The reaction C9H22NO3Si* → C9H21NO3Si + H* at a full inhibitor layer of (3-aminopropyl)triethoxysilane (bound by APTES → SiC9H22NO3* + ½ H2; 1.3 per nm²) on bare Ru(0001) (1.57 nm² cell) was studied in rev-vdW-DF2//r2SCAN+rVV10 (remark: r2SCAN+rVV10 missed its lab check on layers' densities and losses), where its kinetic barrier equals 0.49 eV, its reaction energy excluding product desorption equals -0.32 eV, its overall reaction energy to the desorbed, non-interacting products equals 2.78 eV and its by-product desorption energy equals 3.09 eV.